Ti2AlC on top of c-BN(001) by r2SCAN with HSE06 band edges (remark: this method failed its lab check) → Ec − EF at the interface 2.52 eV, EF − Ev at the interface 3.26 eV
amorphous Dy1O1.09N0.27 on GaN by r2SCAN with hybrid band edges (remark: a learned potential made the glass; 4f levels left out) → ΔEv (barrier for holes from GaN into Dy1O1.09N0.27) -0.439 eV